Calculated properties

| crystal | space group | system | method | remark | result |
|---|---|---|---|---|---|
| MoGe | P213 | -1% biaxial strain in the (001) plane | r²SCAN | - | density of states within about 0.2 eV of the Fermi level 0.692 states/eV per atom |
| Al$_{2}$In$_{2}$N$_{3}$Sb | P3m1 | under an applied pressure of 0.5 GPa | rev-vdW-DF2 | - | density of states within about 0.2 eV of the Fermi level 0.151 states/eV per atom |
| TaWS2Se2 | P3m1 | -1.2% biaxial strain in the (0001) plane | r2SCAN+rVV10 | - | density of states within about 0.2 eV of the Fermi level 0.402 states/eV per atom |
| SnZn$_{4}$Se$_{5}$ | I4/mmm | - | WC | - | density of states within about 0.2 eV of the Fermi level 0.183 states/eV per atom |
| Mo$_{2}$W | Fmmm | (001) in-plane biaxial strain of +1.5%, no out-of-plane cell relaxation | PBE | - | density of states within about 0.2 eV of the Fermi level 0.563 states/eV per atom; mean Fermi velocity 7.255 10⁵ m/s; energy relative to the unstrained cell 12.81 meV/atom; mean in-plane stress, positive in tension 8.724 GPa |
| Zn$_{2}$SrSb$_{2}$ | P$\bar{3}$m1 | -3% strain applied along the [11$\bar{2}$0] axis | PBEsol | - | density of states within about 0.2 eV of the Fermi level 0.041 states/eV per atom; energy relative to the unstrained cell 5.847 meV/atom; uniaxial stress, positive in tension -2.288 GPa |
| Ni$_{2}$PbO$_{3}$ | Cmmm | under an applied pressure of 2 GPa | r²SCAN | - | density of states within about 0.2 eV of the Fermi level 0.391 states/eV per atom; spin polarisation near the Fermi level -33.93 %; largest spin moment on one atom 0.574 μB |
| NiPt$_{2}$Co | Pmmm | -4.5% (001) biaxial strain | LDA | - | density of states within about 0.2 eV of the Fermi level 1.422 states/eV per atom; mean Fermi velocity 2.871 10⁵ m/s; spin polarisation near the Fermi level -23.35 %; largest spin moment on one atom 1.597 μB |
| Ti4O5 | I4/m | at 3 GPa | rSCAN | - | density of states within about 0.2 eV of the Fermi level 0.425 states/eV per atom |
| tungsten tetraboride (WB$_{4}$) | Immm | +0.75% (001) biaxial strain | PBE | - | density of states within about 0.2 eV of the Fermi level 0.085 states/eV per atom |
| Ge$_{3}$C | P3m1 | - | PBEsol+D3+SOC | - | density of states within about 0.2 eV of the Fermi level 0.148 states/eV per atom |
| hexagonal DyFeCo<sub>4</sub> | P-6m2, no. 187 | - | PBEsol | doubtful | density of states within about 0.2 eV of the Fermi level 2.057 states/eV per atom |
| CoNi3Ge4 | Pm | -3.6% biaxial strain in the (001) plane | PBE | - | density of states within about 0.2 eV of the Fermi level 0.336 states/eV per atom |
| Ni$_{5}$PtMn$_{2}$ | P4/mmm | - | PBEsol | - | density of states within about 0.2 eV of the Fermi level 1.081 states/eV per atom; spin polarisation near the Fermi level 13.11 %; largest spin moment on one atom 3.236 μB |
| RbAgF3 | Pm-3m | +0.5% uniaxial strain along [111] | PBEsol | - | density of states within about 0.2 eV of the Fermi level 0.273 states/eV per atom; energy relative to the unstrained cell 0.018 meV/atom; uniaxial stress, positive in tension 0.216 GPa |
| W$_{6}$Ta | Fmmm | +2% (010) biaxial strain | PBEsol | - | density of states within about 0.2 eV of the Fermi level 0.398 states/eV per atom |